{"formula": "atomic F on the mono-Cl Ge(100) 2×1 dimer surface", "case": "0.78 adsorbates per nm²", "xc": "r2SCAN+rVV10", "remark": "a bond of the surface opens", "minimum F-Ge distance between adsorbate F and surface Ge [angstrom]": 1.77}